Computed values

r2SCAN shifted to the HSE06 gap run on scheelite-type KTcO4 (space group I41/a) finished: refractive index at long wavelengths = 1.92, electronic permittivity = 3.68, refractive index at 589 nm = 1.98, birefringence at long wavelengths = 0.007, birefringence at 589 nm = 0.006, Abbe number = 22
r2SCAN meta-GGA run on Ti6FeRh (space group I4/mmm) finished: interband ε2 (3 eV) = 19, interband ε2 (5 eV) = 7.6